{"compound": "tetragonal ordered W0.625Mo0.375", "space_group": "P4/mmm", "system": "neutral molybdenum vacancy (site 2 of 2), 32-atom cell", "method": "DFT-HSE06", "density of states within about 0.4 eV of the Fermi level [states/eV per atom]": 0.432}